Crystal	Case	Theory	Remark	Result
gas-phase oxidative addition MoHCp(CO)2 + CH4 → MoH2(CH3)Cp(CO)2	-	r2SCAN-D4//ωB97X-D3(BJ)	the same calculation in ωB97M-V missed its lab check on transition metals' reaction enthalpies; the path may end in a higher isomer of the product	Δ$_r$H(298 K) -17.5 kJ mol⁻¹
molybdenum at the coincidence-lattice interface of rhodium (111) with the nitrogen-terminated (0001) face of WC-type TaN	areal solute density 1/1.00 nm⁻², commensurate 16:13 surface cells, θ = 13.9°, ε(TaN) = 1.5%, 1.5%	PBEsol	the same calculation in r2SCAN missed its lab check; an idealized interface, with no sites tried inside the TaN; the fracture surfaces are metastable	Rice-Wang embrittlement energy per solute atom, signed negative for embrittlers and positive for cohesion enhancers, solute ending up on the Rh fracture surface 0.18 eV
rutile SnO$_2$	copper interstitial (Cu$_{i}$), q = +2, S = 1/2, no electron-phonon scattering, defect density 1e20 cm⁻³, orientational average	r2SCAN + T-matrix and Boltzmann transport	this method missed its lab check on dopants that give free carriers; the defect's scattering is probably a little low; leaves out scattering by the defect's spin or reorientation	κ$_L$ (300 K, boundary MFP 20 nm) 9.26 W/m·K; κ$_L$ (300 K, boundary MFP 100 nm) 15.3 W/m·K; κ$_L$ (300 K, boundary MFP 1000 nm) 22.8 W/m·K
Si0.5Ge0.5(100), with OH on each dimer's Si and H on its Ge, on alternate sides of the row	reaction O-H* + InMe3 → O-InMe2* + CH4 (first ligand exchange), 1.22 nm² cell	r2SCAN+rVV10	one random arrangement of the alloy	transition-state interatomic distance of the H–C bond made in the reaction 1.47 Å; transition-state interatomic distance of the In–O bond made in the reaction 2.24 Å; transition-state interatomic distance of the O–H bond broken in the reaction 1.18 Å; transition-state interatomic distance of the In–C bond broken in the reaction 2.44 Å; lower bound on the imaginary vibrational wavenumber of the transition state 1122 1/cm